Q: What does r²SCAN give for Re substituting for Zn in zinc-blende ZnSe (F-43m) (remark: this charge state isn't settled)?
A: The QTAIM charge of the Re atom with the defect in the 0 charge state is 0.73 e.

Q: What does r²SCAN on HSE06 geometries give for B substituting for Ga next to As substituting for N in wurtzite gallium nitride (P63mc) (charge +1, spin 1/2, about Cs symmetry, nucleus: Ga with 4 N at 1.95 to 2.10 Å, 3.12 Å from the atom with the most spin)?
A: The CQ(⁶⁹Ga) is 20.4 MHz and the spin-up minus spin-down electron count in the atom's Voronoi cell is 0.000 electrons.

Q: What does r²SCAN give for Fe impurity at the coincidence-matched Cu(111)/Ta(110) (bcc) heterointerface (A = 0.78 nm² per solute, coincidence lattice of 14:10 surface meshes, azimuthal rotation 10.2°, Ta strained by 3.1% and -2.7%) (remark: not checked against measurements; an idealized interface, with no sites tried inside the Ta)?
A: The min E_seg vs. substitutional solute in bulk Cu (E_seg < 0: segregation favored) is -0.33 eV.

Q: What does HISS give for Co on Mg's site in MgO (Fm-3m) (net spin 2 μB at charge +1 and 3 μB at charge 0, in a metastable form at charge +1) (remark: a lower electronic state was found; this method missed its lab check)?
A: The ε(1+/0) − Ev is 1.70 eV and the Ec − ε(1+/0) is 6.11 eV.

Q: What does r²SCAN give for Mg+Ta co-substituted HfO2 with the tetragonal P42/nmc structure (cation-site fractions: 6.25% Mg, 12.5% Ta) (zero pressure, one Hf26Ta4Mg2O64 SQS) (remark: the same calculation in r2SCAN+rVV10 missed its lab check; the tetragonal cell is distorted, and is tetragonal only on average)?
A: The energy referenced to the polar Pca21 structure is 55.7 meV per formula unit.

Q: What does binary-encounter-Bethe (BEB) theory on Hartree-Fock orbitals with an ωB97M-V threshold give for gaseous Hf(OMe) (name: methoxohafnium) (remark: not checked against measurements; its ionization threshold is unsure)?
A: The σ_ion (total, electron impact, 8 eV) is 1.27 Å², the σ_ion (total, electron impact, 10 eV) is 2.78 Å², the σ_ion (total, electron impact, 12 eV) is 3.93 Å² and the σ_ion (total, electron impact, 15 eV) is 5.43 Å².

Q: What does HSE06 on r²SCAN geometries give for a recoiling Si atom in Si2N2O (sinoite structure, axes c < b < a, bonded to 3 N and 1 O, 200-atom cell at 0 K, kicked along [-0.25 0.69 1], 46° from pointing at a bonded neighbour, on a line that passes 0.5 Å from the O atom 3.3 Å ahead, one trajectory after a recoil of 46.9 eV) (remark: not checked against measurements)?
A: The total formation energy of the relaxed residual defects is 8.14 eV.

Q: What does optB88-vdW//rev-vdW-DF2 give for the reaction Cu(acac)2(g) + 3/2 [AlI3]2(g) + 5/2 H2(g) → CuAl(s) + 2 Al(acac)I2(g) + 5 HI(g) (acac: acetylacetonate) (remark: this method missed its lab check, putting depositions too far uphill)?
A: The ΔE_rxn (electronic) is 0.48 eV, the ΔrG at 200 °C, pi = 1 bar for every gas is -1.06 eV, the ΔrG at 300 °C, pi = 1 bar for every gas is -1.34 eV and the ΔrG at 400 °C, pi = 1 bar for every gas is -1.62 eV.